Calculated properties

compound, space group, system, functional, remark, result
one additional Cl atom incorporated in an amorphous Ru37Ta37N26 matrix, -, "in one cell, at the most stable site, with nearby atoms Ru 2.43, Ta 2.49, Ta 2.52, Ta 2.86, Ta 3.05, Ta 3.11 Å away", r2SCAN meta-GGA, "a most stable site has a host atom moved to another place, and a lower one may have been missed; a learned potential made the glass", Bader charge on Cl -0.70 e; rough estimate of the partial volume of chlorine 17.2 Å3; max. displacement u_max of the host atoms (reached by N) 3.41 Å
ferroelectric orthorhombic (Pca2_1) Hf0.5Zr0.5O2(001) sandwiched between RuAl(110) electrodes under short-circuit conditions, -, "film 8 cation planes thick, ordered alloy, RuAl (CsCl type) coherently strained to the film, abrupt single-domain model, polarization relative to cubic fluorite, top interface with 1/2 O added per outermost cation, polarized away from the top interface", spin-polarized r2SCAN+rVV10 on geometries relaxed without spin, the same calculation in HSE06 missed its lab check, n-type Schottky barrier with polarisation pointing away from the interface 1.66 eV; Schottky barrier for electrons Φ_Bn (P toward the contact) 1.69 eV; p-type Schottky barrier with polarisation pointing away from the interface 2.96 eV; Φ_p (P pointing toward the interface) 2.93 eV
elementary step AlH(CH3)2* → AlH(CH3)* + CH3* on RhAl(110) (Al/Rh termination) precovered with 3.0 CH2CHCH2 per nm², -, surface cell area 1.01 nm², RPBE//rev-vdW-DF2, the saddle has no imaginary mode on a rigid slab; the clean surface's value is doubtful, "TS energy shift, covered minus clean surface, gas-referenced 1.21 eV"
reaction Co(iPr-dad)2* → Co(CH3CH(CH3)NCHCNCH(CH3)CH3)(iPr-dad)* + H* on Si-terminated CoSi2(111) precovered with 6.1 Co per nm², -, "1.49 nm² cell, iPr-dad: 1,4-diisopropyl-1,4-diazabutadiene", RPBE//rev-vdW-DF2, -, apparent activation energy relative to the gas-phase reactant 0.43 eV
amorphous gallium zinc oxide with an atomic Ga:Zn ratio of 1:2, -, "O atom (bonded to 1 Ga and 2 Zn; 3.44 Å from the defect) at interstitial H (charge +1; as a hydroxyl; nearest metals Ga at 2.4 Å, Zn at 2.4 Å, Zn at 2.5 Å, Zn at 2.9 Å and Zn at 3.0 Å)", HSE06 on r2SCAN geometries, such values missed their lab check; a learned potential made the glass; includes a lasting rearrangement of the glass, nuclear quadrupole coupling constant C_Q of ¹⁷O 5.26 MHz
an isolated pair of neutral Os and Ir atoms, -, "lowest electronic state found, classical scattering by the repulsive part of the potential, by centre-of-mass energy", scalar-relativistic MP2, "not checked against measurements; far from CCSD(T), as second order isn't enough", diffusion cross section at 100 eV 5.20 Å²; diffusion cross section at 300 eV 3.62 Å²
h-BN, P63/mmc, "Al on B's site next to N on B's site, at the measured lattice, charge -1, spin 1/2, about C1 symmetry, nucleus: N with 3 B at 1.43 to 1.48 Å, 1.48 Å from the atom with the most spin, the lower in isotropic coupling's size of 2 such", r2SCAN on HSE06 geometries, "this charge is never the stable one; a lower, rearranged state exists", ¹⁴N quadrupole coupling constant e²qQ/h -0.55 MHz; spin-up minus spin-down electron count in the atom's Voronoi cell 0.043 electrons
hafnon (hafnium(IV) silicate), -, "point defect Sb_Hf, charge -2, spin 1/2, about D2d symmetry, nucleus: Sb with 4 O at 2.25 Å, part of the defect and with the most spin", DD-PBE0 on HSE06 geometries, this charge is never the stable one, ¹²¹Sb nuclear quadrupole coupling constant 1085 MHz; spin-up minus spin-down electron count in the atom's Voronoi cell 0.480 electrons
amorphous indium zinc oxide with an atomic In:Zn ratio of 1:1, -, "O atom (neighbours Zn at 1.90 Å (which has 4 O), Zn at 1.99 Å (5 O), In at 2.03 Å (4 O); 3.15 Å from the defect) at an O vacancy holding one H (charge +1; as H on metal; the missing O was bonded to 1 In and 2 Zn; nearest metals Zn at 1.8 Å, Zn at 1.9 Å, In at 2.4 Å, In at 3.4 Å and Zn at 3.5 Å)", LAK ΔSCF on r2SCAN geometries, "not checked against measurements; a learned potential made the glass; without the cell's charged background, about 0.2 eV higher per unit of positive charge", O 1s binding energy relative to the average for oxygen in the defect-free film -0.07 eV
reaction Ni(acac)2* → Ni(acac)* + acac* on Ni/Si-terminated NiSi(111) precovered with 2.6 Si per nm², -, "1.54 nm² cell, acac: acetylacetonate", RPBE//rev-vdW-DF2, DFT didn't follow the whole path; the top lies below the separated reactants or products, apparent activation energy relative to the gas-phase reactant 0.52 eV
Σ5 (310)[001] symmetric tilt grain boundary in fcc Ir, -, "uniaxially strained along the GB normal at 0 K with no lateral relaxation, 44-site bicrystal, minimum width 3.9 Å, GB spacing 14 Å, kinetic-energy cutoff 450 eV, strain from the length of the clean bicrystal", r2SCAN meta-GGA, -, "maximally elongated Ir–Ir bond length, 0% strain 2.51 Å; maximum void radius (center to nearest nucleus) at 0% strain 2.1 Å"
La2Hf2O7 with an amorphous structure, -, "reaction La-O + NH3 → La-NH2 + H-O of one molecule with one La-O bond, minimum encountered when sampling such bonds", rev-vdW-DF2 on r2SCAN+rVV10 geometries, "barely checked against measurements; a learned potential made the glass; probably about 0.2 eV too low, to judge by coupled cluster on molecules; the search is unsure in glasses with a metal; the energy may include a settling of the glass", reaction barrier measured from the free molecule and the empty glass 0.27 eV